decomposition of surface-bound HCOOH to surface-bound HCOO and H on Rh(111) with 9.9 coadsorbed F atoms per nm², periodic surface cell of 1.01 square nanometres; RPBE//rev-vdW-DF2 (remark: the barrier may be too high, as the path starts above the reactants' lowest state); activation energy from the adsorbed reactant 1.91 eV; reverse Ea relative to isolated adsorbed products 1.12 eV
reaction Mo(CH2CHCH2)Cp(CO)2* → Mo(CH2CHCH2)(CO)2* + (Cp)* on Mo(110) precovered with 1.1 (Cp) per nm², periodic surface cell of 1.75 square nanometres; RPBE//rev-vdW-DF2 (remark: it may split as it lands; the saddle has no imaginary mode on a rigid slab; a lower path may have been missed; DFT didn't follow the whole path); activation energy from the adsorbed reactant 2.40 eV